{"compound": "tetragonal (P42/nmc) HfO2 with Y on 6.25% of the cation sites, compensating vacancies on 1.56% of the O sites and uncompensated vacancies on 3.12% of the O sites", "system": "stress-free, one quasi-random Hf30Y2O61 cell", "method": "r²SCAN+rVV10", "remark": "the cell is held, and may deform if free", "effective polar optical phonon frequency [cm⁻¹]": 208}